{"formula": "Au2Ag2Al", "sg": "I4/mmm", "case": "on the lattice of Pd2Ag2Al", "xc": "PBEsol", "bulk resistivity at room temperature [μΩ·cm]": 4.0}
{"formula": "La3LuS4", "sg": "#65", "xc": "PET-OMAD-S (machine-learned potential)", "lowest Γ-point phonon frequency excluding acoustic modes (imaginary reported as negative) [cm-1]": 57.12}
{"formula": "SnGe4", "sg": "Imma", "xc": "r²SCAN+rVV10", "volume [Å³/atom]": 24.9}
{"formula": "Ag5InSb", "sg": "P4/mmm", "xc": "PBEsol", "lowest Γ-point phonon frequency excluding acoustic modes (imaginary reported as negative) [cm-1]": 67.87}
{"formula": "MgTiZn", "sg": "P4/nmm", "case": "on the lattice of MgHfZn", "xc": "HISS+SOC", "D(E) averaged from about 0.2 eV below to about 0.2 eV above EF [states/eV per atom]": 0.469}
{"formula": "BaScSn", "sg": "#129", "xc": "r2SCAN", "bulk resistivity × MFP, c direction [10⁻¹⁶ Ω m²]": 24.56}
{"formula": "Cs2SrF4", "sg": "#139", "case": "at 1 GPa", "xc": "PBEsol", "lowest Γ-point phonon frequency excluding acoustic modes (imaginary reported as negative) [cm-1]": 14.00}
{"formula": "Hg3GeO4", "sg": "#1", "xc": "LDA", "lowest Γ-point phonon frequency excluding acoustic modes (imaginary reported as negative) [cm-1]": 47.98}
{"formula": "BeZn3S4", "sg": "#115", "xc": "evGW0@r²SCAN", "calculated lowest direct bandgap [eV]": 4.322}
{"formula": "Si3Ge2Sn", "sg": "P3m1", "xc": "MACE-MPA-0 (machine-learned potential)", "volume [Å³/atom]": 23.6}
{"formula": "Hg3STe2", "sg": "#44", "xc": "r2SCAN", "mass density [g cm⁻³]": 7.667, "average nearest-neighbor distance [Å]": 2.662, "lattice parameter along the a axis [Å]": 4.508, "lattice constant b [Å]": 13.54, "c-axis lattice parameter [Å]": 6.308, "avg. NN distance at the Hg site (4 neighbors) [Å]": 2.758}
{"formula": "RbMgInCl6", "sg": "P312", "xc": "PBEsol", "incompressibility [GPa]": 17}
{"formula": "TlNbO3", "sg": "R3m", "xc": "MACE-MPA-0 (machine-learned potential)", "volume [Å³/atom]": 14.4}
{"formula": "Ti4PdInC2", "sg": "#187", "xc": "PBEsol", "heat of formation [eV/atom]": -0.74}
{"formula": "KNaAsH", "sg": "#156", "xc": "r2SCAN", "static relative permittivity": 11.5}
{"formula": "AlB2-type TiB2", "sg": "P6/mmm", "case": "+1.2% biaxial strain in the (10-10) plane", "xc": "HSEsol", "D(E) averaged from about 0.2 eV below to about 0.2 eV above EF [states/eV per atom]": 0.100, "ΔE vs. the undeformed cell [meV atom⁻¹]": 5.112, "average in-plane stress (tensile positive) [GPa]": 8.056}
{"formula": "Na2LiAu3C6", "sg": "R32", "xc": "HSE06", "harmonic average of the effective mass of holes over crystal directions [m_0]": 0.855, "Voigt–Reuss–Hill shear modulus [GPa]": 19.12, "polycrystalline Young's modulus (Hill) [GPa]": 49.49, "C11 [GPa]": 24.52, "C12 [GPa]": 16.22, "C13 [GPa]": 1.41}
{"formula": "CaAgCu", "sg": "#129", "xc": "r²SCAN+rVV10", "D(E) averaged from about 0.2 eV below to about 0.2 eV above EF [states/eV per atom]": 0.411}
{"formula": "InGa3AlSb5", "sg": "#160", "xc": "r2SCAN", "remark": "without LO-TO splitting", "highest Γ-point phonon frequency [cm-1]": 322}
{"formula": "Ag2CdSiSe4", "sg": "#121", "case": "-0.5% uniaxial strain along [001]", "xc": "rMS-RPBEl", "volume [Å³/atom]": 26.2}
{"formula": "15R-carborundum", "sg": "#160", "case": "+1.6% biaxial strain in the (11-20) plane", "xc": "vdW-DF-C09", "ΔE vs. the undeformed cell [meV atom⁻¹]": 8.999, "average in-plane stress (tensile positive) [GPa]": 8.281}
{"formula": "Sr2AuAg", "sg": "#123", "xc": "HSE06", "calculated energy gap [eV]": 0.00}
{"formula": "BaPdO3", "sg": "#186", "xc": "LDA", "remark": "doubtful", "harmonic average of the effective mass of holes over crystal directions [m_0]": 3.094}
{"formula": "VSbO5", "sg": "#129", "xc": "PBEsol+U+D3(BJ)-ATM", "remark": "doubtful: it relaxed to a cell whose proportions differ from the given one's by over 8%", "CBM effective mass [m_0]": 1.34}